First-principles data

Mo2Rh9Pd in P4/mmm, No. 123; r²SCAN; interband ε2 (3 eV): 24; interband ε2 (5 eV): 5.6
MgAuZn4 in F-43m, No. 216; r²SCAN; interband ε2 (0.5 eV): 23; interband ε2 (0.75 eV): 19; interband ε2 (1 eV): 34; interband ε2 (1.25 eV): 43; interband ε2 (1.5 eV): 48; interband ε2 (2 eV): 42
BaGa2Si2 in Pnma, No. 62; r²SCAN; interband ε2 (0.5 eV): 19; interband ε2 (0.75 eV): 11; interband ε2 (1 eV): 9.2; interband ε2 (1.25 eV): 11; interband ε2 (1.5 eV): 12; interband ε2 (2 eV): 22
La2Pd8P in Amm2, No. 38; r²SCAN; interband ε2 (0.5 eV): 56; interband ε2 (0.75 eV): 41; interband ε2 (1 eV): 33; interband ε2 (1.25 eV): 30; interband ε2 (1.5 eV): 29; interband ε2 (2 eV): 25